{"formula": "reaction SiH3CH3* → CH3* + SiH3* on Co/Si-terminated CoSi(100) precovered with 8.5 Cl per nm²", "case": "in-plane cell area 1.17 nm²", "xc": "r2SCAN+rVV10//rev-vdW-DF2", "remark": "the same calculation in rev-vdW-DF2 missed its lab check on clean surfaces' barriers; the saddle has no imaginary mode on a rigid slab; the layer rearranges into a higher form than its reference, and a lower one may exist; the slab's lower magnetic state isn't used", "energy of the transition state relative to the gas-phase reactant [eV]": 2.38}